Co substituting for Si at the (112)[1-10] symmetric tilt grain boundary in C11b WSi2, one solute atom per 0.82 nm² | RPBE (remark: not checked against measurements) | effect of solute on work of separation, per solute atom, Rice-Wang (positive = cohesion-enhancing, negative = embrittling), without solute rearrangement to other surface sites: 0.66 eV
polar o-phase (Pca21) HfO2 (011) film with 8 layers of metal ions and vacuum on both sides, c as the polar axis, 2 O removed from each side per 37 Å² cell, 2 F added for every O removed | PBEsol on r²SCAN+rVV10 geometries (remark: not checked against measurements; includes the effect of the field from its faces' net charge; the bare film is only metastable) | ΔE_rxn per O exchanged for 2 F (clean-slab reference, HF consumed, H2O formed, negative if favored): -2.242 eV
amorphous multicomponent oxide with In, Ga and Zn cations in a mole ratio of 1:2:1, O atom (bonded to 2 In and 1 Zn; 3.48 Å from the defect) at an O vacancy holding one H (charge -1; as H on metal; the missing O was bonded to 2 In and 1 Ga; nearest metals Zn at 1.6 Å, Ga at 1.7 Å, In at 2.3 Å, In at 2.5 Å and In at 3.7 Å) | LAK on r²SCAN geometries (remark: such values missed their lab check; a learned potential made the glass; metals trap two of the electrons, and in HSE06 such forms are almost never as stable as charge +1) | ¹⁷O quadrupolar coupling constant C_Q: -2.71 MHz
O3Y2 (Ia-3), bixbyite structure, shear on (011) along [100], other stress components relaxed | DFT-r2SCAN (remark: this method missed its lab check; earlier instabilities weren't tested) | ideal shear strength τ_max (first peak of true stress vs. strain): 14.1 GPa
Al3N4Y (Cm), erbium on the yttrium site, ordered phase of the alloy | r²SCAN with HSE06 band edges + a polaron self-interaction correction (remark: the host's gap may be too narrow; 4f levels left out) | charge-state transition level (1+/0) referenced to the VBM: 0.49 eV | charge-state transition level (1+/0) under the CBM: 3.22 eV
aqueous oxidation of the Si-Sb bond of SiF3-SbH2 (a cluster model of antimony-doped silicon) by HO2⁻, with 3 extra water molecules treated explicitly, 1 mol L⁻¹ etchant, oxidation via a multistep mechanism | ωB97M-V/SMD//B3LYP-D4 (remark: this method missed its lab check; the change with temperature is unreliable) | Gibbs energy of activation at 80 °C taken as the largest increase from the reactants or any preceding minimum: 27.3 kJ mol⁻¹ | base-10 logarithm of the per-bond Eyring rate in s⁻¹ at 80 °C and an etchant concentration of 1 mol L⁻¹: 8.8
amorphous In-Ga oxide (In:Ga = 1:2), In atom (neighbours O at 2.06, 2.07 and 2.10 Å; H at 1.72 Å; nearest metal Ga at 2.89 Å; 1.72 Å from the defect) at interstitial H (charge -1; as H on metal; nearest metals In at 1.7 Å, In at 2.3 Å, Ga at 3.0 Å, In at 3.1 Å and Ga at 3.1 Å) | DFT-r2SCAN (remark: such values missed their lab check, which had only other elements; a learned potential made the glass; usually not the lowest form at this charge) | nuclear quadrupole interaction constant C_Q(¹¹⁵In): 397 MHz | η (EFG): 0.64
the gas-phase ligand exchange MoF5 + SiH3N(CH3)2 → Mo(N(CH3)2)F4 + SiH3F | ωB97X-D3(BJ) | first reactant's reacting Mo–F bond length: 1.81 Å | Mayer bond order in reactant 1 of the Mo–F bond involved in the reaction: 0.96 | Hirshfeld partial charge on the Mo atom of the first reactant: 1.08 e | d(Si–N) of the reacting bond in the second reactant: 1.72 Å | Si–N Mayer bond order in the second reactant (reacting bond): 1.11 | Hirshfeld (stockholder) charge of silicon in the second reactant: 0.34 e
polar Pca2₁ Hf0.5Zr0.5O2 containing La on 12.5% of cation sites together with compensating O-site vacancies on 3.12% of O sites, in-plane lattice fixed to the polar phase's (001) plane at 0% biaxial strain, most stable orientation of this phase, one Hf14Zr14La4O62 special quasirandom structure | r²SCAN+rVV10 | effective coordination number of oxygen: 3.2 | mean bond length at O sites: 2.145 Å
hydroxylated α-cristobalite SiO2(101) (single silanols, 4.9 OH/nm²), C atom (in a molecule with no bond to the surface; bonded to 3 C and Ir) of intact adsorbed (1,5-cyclooctadiene)(ethylcyclopentadienyl)iridium, surface coverage 0.61 nm⁻² | r²SCAN ΔSCF on r²SCAN+rVV10 geometries (remark: its lab check passed, but had no case like this) | E_B(C 1s) (adsorbate-free surface E_vac = 0, calibrated to one experimental line): 290.39 eV
Mg at the coincidence interface of Ru(0001) with N-terminated WC-type TaN(0001), most stable site, one solute atom per 1.01 nm², matched at 16:13 surface cells, rotated by 13.9°, TaN strained by 2.2% and 2.2% | DFT-r2SCAN (remark: an idealized interface, with no sites tried inside the TaN) | nearest N neighbour distance from the Mg solute: 2.09 Å | nearest Ru neighbour distance from the Mg solute: 2.68 Å | Q_Bader(Mg solute): 1.67 e | magnesium solute atomic volume from Voronoi analysis: 12.8 Å3
β-Si3N4(0001) with 6.0 NH2/nm² and 6.0 NH/nm², band of the rock of NH2 bonded to Si (2 modes per cell) at the reacting site after the step N-H* + Si(nPr)(OMe)3 → N-Si(nPr)(OMe)2* + MeOH, cell covering 1.5 square nanometres | rev-vdW-DF2 (remark: not checked against measurements; the product may have lower forms) | integrated IR absorption intensity per cell, polarised along the surface normal: 24 km/mol
Nb_5 on bare CoSi2(111) terminated by a Si-Co-Si trilayer, energetically best mounded or standing shape | r²SCAN+rVV10 | shortest intracluster Nb–Nb distance: 2.53 Å | shortest distance to a surface Si atom: 2.46 Å | sum of the Bader charges of the cluster atoms: 3.23 e | Σm_Hirshfeld over the cluster atoms (spin only): 1.3 Bohr magnetons | cluster–substrate binding energy excluding the relaxation of the detached cluster (positive = bound): 20.33 eV
reaction Co(tmeda)* + O* → Co(CH3N(CH3)CH2CHN(CH3)CH3)* + OH* on Co(0001), tmeda: tetramethylethylenediamine | r²SCAN+rVV10//rev-vdW-DF2 (remark: this method puts whole depositions too far uphill) | energy of reaction with all species adsorbed separately: 0.63 eV
SiH3N(CH3)2* → SiH2N(CH3)2* + H* step on Ni-terminated δ-Ni2Si(100), indexed with b < a < c, at an Cl precoverage of 5.7 nm⁻², 1.05 nm² of surface per periodic cell | rev-vdW-DF2 (remark: this method missed its lab check on clean surfaces' barriers; the layer rearranges into a higher form than its reference, and a lower one may exist) | energy of the activated complex relative to the reactant in the gas phase: -1.71 eV | transition-state destabilization relative to the clean surface, both energies referenced to the gas (positive = less stable): 0.39 eV
slab of Al0.25Ga0.75N with Si3N4-covered polar faces, N atom (bonded to 1 H at 1.01 Å and 3 Ga at 1.95 to 1.96 Å; bonded to the added H; 4.0 Å into the Al0.25Ga0.75N from the interface at the metal face (0001) of Al0.25Ga0.75N) at interstitial H (charge +1; 3.9 Å into the Al0.25Ga0.75N from the interface at the metal face (0001) of Al0.25Ga0.75N) in a stack | r²SCAN ΔSCF on HSE06 geometries (remark: atoms' shifts narrowly missed their lab check; one small model of the interface) | N 1s core-level shift (CLS) from the mean binding energy inside the Al0.25Ga0.75N in the absence of the defect: 1.34 eV
amorphous multicomponent oxide with In, Ga and Zn cations in a mole ratio of 3:2:1, O atom (neighbours Ga at 1.88 Å (which has 4 O), Zn at 1.97 Å (4 O), In at 2.05 Å (5 O); 2.72 Å from the defect) at an O vacancy (charge 0; the missing O was bonded to 1 In and 2 Ga; nearest metals Ga at 1.5 Å, In at 1.9 Å, Ga at 2.2 Å, Ga at 3.4 Å and Ga at 3.5 Å), 1 eV smearing, energy calibration from the experimental ZnO peak position | LAK with a full core hole on r²SCAN geometries (remark: not checked against measurements; a learned potential made the glass) | X-ray absorption cross section at the single peak of the oxygen K edge: 1.10 Mb
gas-phase abstraction SiH(N(CH3)2)3 + H → SiH(N(CH2)(CH3))(N(CH3)2)2 + H2 | PBE0-D3(BJ)//ωB97X-D3(BJ) | Δ_rH(298 K): -49.1 kJ mol⁻¹
4H-CSi, phosphorus on the carbon site adjacent to magnesium on the silicon site, 4H polytype, charge +2, spin 3/2, on the quasi-cubic site of C and the quasi-cubic site of Si, about C3v symmetry, nucleus: C with 4 Si at 1.85 to 1.89 Å, 2.97 Å from the atom with the most spin, mean of 6 alike | PBEsol on HSE06 geometries | isotropic ¹³C hyperfine coupling constant: 0.79 MHz | dipolar ¹³C hyperfine coupling constant T (A∥ = a_iso + 2T): 0.81 MHz | Voronoi spin population of the atom: 0.025 electrons
clean Ru(0001), band of the symmetric C-H stretch of CH3 bonded to N (3 modes per cell) at the reacting site after the step Ta(NMe2)5 → Ta(NMe2)4* + NMe2*, cell covering 1.0 square nanometres | r²SCAN+rVV10 (remark: such values missed their lab check in r2SCAN+rVV10; the product may have lower forms) | intensity-weighted average harmonic wavenumber: 2913 cm-1 | anharmonicity-corrected wavenumber (Morse model): 2780 cm-1 | ν̃_harm with H replaced by ²H: 2097 cm-1
2-atom Pd nanocluster on a single-layer 1T-PtSe2 nanosheet, lowest-energy flat-lying configuration | r²SCAN+rVV10 | shortest intracluster Pd–Pd distance: 2.81 Å | shortest distance to a surface Se atom: 2.40 Å | sum of the Bader charges of the cluster atoms: 0.16 e | Σm_Hirshfeld over the cluster atoms (spin only): 0.0 Bohr magnetons | cluster–substrate binding energy excluding the relaxation of the detached cluster (positive = bound): 4.45 eV
amorphous Ga-Zn oxide (Ga:Zn = 1:1), Ga atom (bonded to 5 O; 2.62 Å from the defect) at interstitial H (charge +1; as a hydroxyl; nearest metals Zn at 2.3 Å, Ga at 2.3 Å, Zn at 2.4 Å, Ga at 2.6 Å and Ga at 2.6 Å) | DFT-r2SCAN (remark: such values missed their lab check; a learned potential made the glass) | ⁷¹Ga quadrupole coupling constant (C_Q): 20.6 MHz | η (EFG): 0.48
amorphous multicomponent oxide with In, Ga and Zn cations in a mole ratio of 1:4:1, O atom (of a hydroxyl; neighbours Ga at 2.08 Å (which has 5 O), In at 2.18 Å (5 O), In at 2.38 Å (6 O); H at 0.989 Å; 0.99 Å from the defect) at interstitial H (charge +1; as a hydroxyl; nearest metals Ga at 2.4 Å, Zn at 2.5 Å, In at 2.6 Å, In at 2.8 Å and Zn at 3.4 Å) | HSE06 on r²SCAN geometries (remark: such values missed their lab check; a learned potential made the glass) | ¹⁷O quadrupolar coupling constant C_Q: -5.17 MHz | η (EFG): 0.41
NbSi2 (P6222), interstitial hydrogen (H_i) diffusion, tunneling neglected, along the fastest direction [001] | r²SCAN+rVV10 + harmonic transition-state theory on rescaled r²SCAN geometries and vibrations (remark: not checked against measurements) | log10 diffusivity (m²/s, T = 100 °C): -12.7 | log10 diffusivity (m²/s, T = 400 °C): -9.6 | log10 diffusivity (m²/s, T = 800 °C): -8.1 | diffusion E_a (local Arrhenius slope, 400 °C): 0.54 eV | log10 of the diffusion pre-exponential factor D_0 (m²/s) at 400 °C: -5.6
CH3OH(a) → CH3(a) + OH(a) on Mo(110) precovered with 2.9 × 10¹⁴ (CH3)3CN/cm², 1.75 nm² of surface per periodic cell | rev-vdW-DF2 (remark: a structure isn't fully relaxed; a lower path, on which other bonds change too, may exist) | TS C···O distance (bond cleavage): 2.22 Å | modulus of the imaginary harmonic frequency of the transition structure on a rigid slab: 258 cm-1 | net adsorbate charge at the transition state from Bader analysis: -0.53 e | ΔZPE‡ (forward): -0.16 eV
Ni atom inserted into amorphous Ni50Ta50, inserted into the largest voids, then relaxed, average over sites | DFT-r2SCAN (remark: this method missed its lab check; a learned potential made the glass; other atoms move most in some hops; single hops understate the barrier to diffusion) | min E_m (single hop): 1.37 eV
GaN, sodium interstitial defect, N_defect = 1e20 cm^-3, charge state +1, free-carrier scattering omitted | HSE06 (partly with r²SCAN force constants) + T-matrix and Boltzmann transport (remark: the same calculation in r2SCAN missed its lab check on dopants that give free carriers; the defect's scattering is probably a little low) | mean defect scattering rate of 1 THz phonons: 0.034 ns⁻¹ | mean defect scattering rate of 1.5 THz phonons: 0.18 ns⁻¹ | mean defect scattering rate of 2 THz phonons: 0.60 ns⁻¹ | mean defect scattering rate of 3 THz phonons: 3.8 ns⁻¹ | mean defect scattering rate of 4 THz phonons: 42 ns⁻¹ | mean defect scattering rate of 6 THz phonons: 92 ns⁻¹
a-Ga-Zn-O (cation ratio Ga:Zn = 2:1), Zn atom (bonded to 4 O; 2.44 Å from the defect) at interstitial H (charge -1; as a hydroxyl; nearest metals Ga at 2.4 Å, Zn at 2.4 Å, Zn at 2.5 Å, Ga at 3.0 Å and Ga at 3.4 Å) | DFT-r2SCAN (remark: not checked against measurements; a learned potential made the glass; metals trap two of the electrons; includes a lasting rearrangement of the glass; without the cell's charged background, about 0.2 eV higher per unit of positive charge; with the core hole its sign may differ) | Zn 1s binding energy shift in the initial-state approximation, relative to the Zn mean in the pristine film: 0.53 eV | initial-state Zn 1s core-level shift (CLS) from the same atom's binding energy in the pristine structure: 0.57 eV
HfZrO4 (Pc), C on O's site next to Ga on Hf's site, polar orthorhombic phase, Hf and Zr in alternate (001) planes, charge +1, at a 4-fold site of O, C1 symmetry | HSE06 at r²SCAN's lattice | average C–O bond length over 2 bonds to the defect C: 1.462 Å
gaseous As(CF3)2, name: bis(trifluoromethyl)arsenic | binary-encounter-Bethe (BEB) theory on Hartree-Fock orbitals with an ωB97M-V threshold (remark: this method missed its lab check) | maximum total electron-impact ionization cross section: 11.0 Å²
GaP (F-43m) with a substitutional tellurium concentration of 1.5×10²¹ cm⁻³ (6.25% of the phosphorus sublattice), periodic dopants in charge state q = 0, undoped lattice parameters from r2SCAN, w/o SOC | HSE06 on r²SCAN geometries (remark: not checked against measurements) | Fermi energy measured from the bottom of the conduction band for rigid filling of the undoped host bands with as many electrons: 0.336 eV | Fermi-level density of states N(E_F) for the same number of electrons in rigid host bands: 8.9e+21 per eV per cm³
a 3-atom Ni cluster on bare wurtzite ZnO(10-10), lowest form found, unreacted with the surface | r²SCAN+rVV10 (remark: this method missed its lab check; the intact adatom is only metastable; rests on an intact structure that is metastable against reacting with the surface) | E_b/n relative to isolated adatoms (positive = attractive): 0.66 eV | single-atom removal energy, referenced to an isolated adatom on the surface: 0.94 eV